compound; symmetry; functional; spectral width of the hyperbolic regime [eV]; mean interband ε″ (800–2500 nm)
ScHfZnGa; #99; r²SCAN; 0.00; 29
Y₂MgHf; #123; r²SCAN; 0.00; 40
BaPdPtGa5; Imm2; r²SCAN; 0.00; 41
YMg₄Pd₂; #136; r²SCAN; 0.00; 45
LaRh₂Si₂; #129; r²SCAN; 0.00; 39
LaScAu4In2; R-3m; r²SCAN; 0.00; 46
YAg₆Al₆; #71; r²SCAN; 0.00; 58
La₂Rh₃PtSn₄; #115; r²SCAN; 0.00; 32
Sr₂Au₄Zn₃Si; #115; r²SCAN; 0.00; 47
SrIrZn₂; #160; r²SCAN; 0.00; 28
MgInGa₂; #63; r²SCAN; 0.00; 43
Sr₂Mg₃Pd₄; #64; r²SCAN; 0.00; 44
TmRhIn; #189; r²SCAN; 0.00; 48
Mg2CoGa8; P4/mmm; r²SCAN; 0.00; 80
Zr₆NbAl₅; #10; r²SCAN; 0.00; 45
Ni₂CuZn; #139; r²SCAN; 0.00; 26
LaGa₄; #139; r²SCAN; 0.00; 49
Cu₄AuZn₅; #123; r²SCAN; 0.00; 16
Pt₆Zn₈Al; #148; r²SCAN; 0.00; 39
Ba2NiAsN; P4/mmm; r²SCAN; 2.10; 3.2
Cs₃Au₂Br₇; #139; r2SCAN+rVV10; 0.75; 5.1
ScAu₂Al₂; #129; r²SCAN; 0.00; 27
RhPdZnAl; P4mm; r²SCAN; 0.00; 24
La₂ScAl₂; #127; r²SCAN; 0.00; 41
Fe₂Co₄AlSi; #166; r²SCAN; 0.00; 7.3
Sr₃Cu₄Au₂; #12; r²SCAN; 0.00; 17
TaNb₉; #123; r²SCAN; 0.00; 9.2
LaMg2CuAu4; R-3m; r²SCAN; 0.00; 36
Sc₂ZrAg; #123; r²SCAN; 0.00; 34
CaSc₂Ag₃; #123; r²SCAN; 0.00; 21
Y₆MgRu₅; #71; r²SCAN; 0.00; 37
YMgGaSn; #47; r²SCAN; 0.00; 31